First-principles data

Compound  Space group  Case  Functional  Remark  Result
theta-Al₂O₃  -  (V_Al–V_O) defect complex, charge +2, spin 3/2, on the Al site with 4 O at a mean 1.77 Å and the O site with 3 Al at a mean 1.83 Å, about Cs symmetry, nucleus: O with 3 Al at 1.75 to 1.85 Å, 2.65 Å from the atom with the most spin, mean of 2 alike  PBEsol on HSE06 geometries  the ground state is unsure  isotropic hyperfine interaction with the oxygen-17 nucleus -2.14 MHz; ¹⁷O anisotropic hfi parameter (A∥ − a)/2 -3.12 MHz; ¹⁷O quadrupolar coupling constant C_Q 3.04 MHz; local spin population from Voronoi analysis 0.058 electrons
monoclinic HfO₂  P2₁/c  La_Hf center, charge 0, spin 1/2, about C1 symmetry, nucleus: O with 1 O at 2.10 Å and 4 Hf at 2.19 to 2.46 Å, 2.1 Å from the atom with the most spin  r2SCAN on HSE06 geometries  in a test radical the isotropic part was over 25% off the all-electron value  isotropic hyperfine interaction with the oxygen-17 nucleus -93.2 MHz; ¹⁷O anisotropic hfi parameter (A∥ − a)/2 -69.3 MHz
α-quartz SiO₂  -  (Ge_Si–Oᵢ) defect complex, charge -1, spin 1/2, about C1 symmetry, nucleus: O with 1 Si at 1.70 Å and 1 Ge at 1.91 Å, part of the defect and with the most spin  DD-PBE0 on HSE06 geometries  -  isotropic hyperfine interaction with the oxygen-17 nucleus -12.9 MHz; ¹⁷O anisotropic hfi parameter (A∥ − a)/2 -96.0 MHz; ¹⁷O quadrupolar coupling constant C_Q -8.39 MHz; local spin population from Voronoi analysis 0.564 electrons
HfZrO₄  Pc  Ge_Hf center, polar orthorhombic phase, Hf and Zr in alternate (001) planes, charge -1, spin 1/2, about C1 symmetry, nucleus: O with 1 Ge at 1.85 Å and 2 Zr at 2.06 to 2.21 Å, 1.85 Å from the atom with the most spin  r2SCAN on HSE06 geometries  this charge is never the stable one; in a test radical the isotropic part was over 25% off the all-electron value  isotropic hyperfine interaction with the oxygen-17 nucleus -23.5 MHz; ¹⁷O anisotropic hfi parameter (A∥ − a)/2 -7.13 MHz
InGaZnO₄  P2/m  (Hᵢ–Oᵢ) defect complex, Ga and Zn ordered in rows, charge 0, spin 1/2, about C1 symmetry, nucleus: O with 1 Ga at 1.84 Å and 2 Zn at 1.95 to 2.02 Å, 2.33 Å from the atom with the most spin  DFT-HSE06  this charge is never the stable one  isotropic hyperfine interaction with the oxygen-17 nucleus -57.9 MHz; ¹⁷O anisotropic hfi parameter (A∥ − a)/2 -32.0 MHz; ¹⁷O quadrupolar coupling constant C_Q 3.40 MHz; asymmetry parameter η 0.79; local spin population from Voronoi analysis 0.188 electrons; net s-electron spin within the atom's projector augmented-wave sphere 0.008 electrons
zincite (ZnO)  -  Co_Zn center, charge +1, spin 2, about Cs symmetry, nucleus: O with 4 Zn at 1.95 to 1.98 Å, 4.96 Å from the atom with the most spin, mean of 3 alike  r2SCAN on HSE06 geometries  in a test radical the isotropic part was over 25% off the all-electron value  isotropic hyperfine interaction with the oxygen-17 nucleus -0.55 MHz; ¹⁷O anisotropic hfi parameter (A∥ − a)/2 -0.34 MHz